Calculated properties

melt-quenched amorphous InGaZnO4 (quench rate 270 K/ps), O atom (bonded to 1 In and 3 Zn; 3.30 Å from the defect) at interstitial H (charge +1; as a hydroxyl; nearest metals Zn at 2.3 Å, In at 2.5 Å, Zn at 2.8 Å, In at 2.9 Å and Zn at 3.1 Å) / r²SCAN (remark: not checked against measurements; a learned potential made the glass; without the cell's charged background, about 0.2 eV higher per unit of positive charge; with the core hole its sign may differ) / initial-state O 1s core-level shift (CLS) from the mean O binding energy in the defect-free film: 0.26 eV / initial-state O 1s core-level binding energy shift relative to the same atom in the defect-free structure: 0.30 eV